First-principles data

When Cd4OS3 [Pmn2_1, No. 31] (uniaxial [100] strain of +3%, laterally clamped) is calculated with PBEsol, the effective mass of electrons is 0.09 m_e. We ran MACE-MPA-0 (machine-learned potential) on TiNiPt2AlGa [Pmm2, No. 25] (50% unlike-species pairs, Pmm2 ordering) and found that its volume per atom is 14.4 A^3/atom. We ran HSE06 on Li5PTe [P4/mmm, No. 123] (lattice fixed to that of Li5PSe) and found that its computed band-gap energy is 1.80 eV. When Zn3Mn3Se2Te4 [P3m1, No. 156] is calculated with vdW-DF (remark: doubtful: it includes the strain energy of another functional's geometry), the formation enthalpy is -0.32 eV per atom. We ran LDA on PdPtSi2 [P4mm, No. 99] (remark: without LO-TO splitting) and found that its highest Γ-point phonon frequency is 379 1/cm. When LiYbRhSb [F-43m, No. 216] is calculated with SevenNet-0 (machine-learned potential), the isotropic shear modulus μ (Hill approximation) is 30.02 GPa, the VRH Young's modulus is 80.70 GPa, the elastic stiffness c11 is 108.7 GPa, the elastic stiffness c12 is 75.20 GPa, the elastic stiffness c44 is 44.35 GPa and the Hill-averaged Poisson ratio is 0.344. When Li2O [Pnma, No. 62] is calculated with PBEsol, the absorption edge at α = 10 μm⁻¹ is 6.161 eV, the optical reflectivity at a wavelength of 589 nm is 8.061 %, the refractive index at 589 nm is 1.793, the imaginary refractive index (589 nm) is 0.000, the refractive index at 193 nm is 2.393 and the imaginary refractive index (193 nm) is 0.186. Experiment gives Li2O (cubic, Fm-3m) a refractive index of 1.644 (at 589 nm, 298 K). We ran r²SCAN on KPdF6 [R-3m, No. 166] (-2.4% uniaxial strain parallel to [1-100]) and found that its volume per atom is 14.1 A^3/atom. When FeAu7 [Fm-3m] is calculated with optB88-vdW, the density of states within about 0.2 eV of the Fermi energy is 0.942 states/eV per atom, the spin polarization ratio near the Fermi energy is -66.06 % and the largest single-site spin moment (m_max) is 2.949 μB. We ran HSE12s on Mo2CrTaN4 [P-3m1, No. 164] and found that its computed band-gap energy is 0.00 eV. We ran r²SCAN on NaAgTlAlS4 [I-4, No. 82] and found that its effective mass of electrons is 0.32 m_e. We ran LDA on AgZn5 [Cmmm, No. 65] and found that its density of states within about 0.2 eV of the Fermi energy is 0.298 states/eV per atom. When YNiGe [P63/mmc] (on the lattice of LaNiGe) is calculated with MGGAC, the net magnetic moment μ is 0.03 Bohr magnetons per atom. When CuAgC4N6 [Amm2, No. 38] ((001) in-plane biaxial strain of -1%) is calculated with r²SCAN, the unit cell dimension a is 31.55 Å, the length of lattice vector b is 3.455 Å, the lattice constant c is 6.026 Å, the mass density is 3.068 g/cm^3, the average nearest-neighbor distance ⟨dNN⟩ is 1.314 Å and the shortest bond length from Ag to its first coordination sphere is 2.043 Å. We ran PET-OMAD-S (machine-learned potential) on TaNi2Al5 [I4/mmm] (at 6 GPa) and found that its elastic stiffness c44 is 118.8 GPa, its Hill-averaged Poisson ratio is 0.296, its longitudinal wave speed cL in a polycrystal is 6.264 km/s, its transverse acoustic velocity vT in polycrystalline form is 3.374 km/s and its ΘD (elastic) is 475.2 K. We ran r2SCAN+D3(BJ) on BiSc5Se6Te3 [P3m1, No. 156] and found that its directional harmonic mean hole mass ⟨1/mh*⟩⁻¹ is 0.377 m_e.